Calculated properties

## Si vacancy near the interface of SiO2 on 4H-SiC(11-20), 4H-SiC side, 2.3 Å from interface no. 1
HISS results
remark: one site in one model; the defect moves or rebonds away from this site; a broken-symmetry spin state; the same calculation in HSE06 missed its lab check
ε(+1/0) − E$_{VBM}$, 4H-SiC: 2.17 eV
ε(0/-1) − E$_{VBM}$, 4H-SiC: 2.89 eV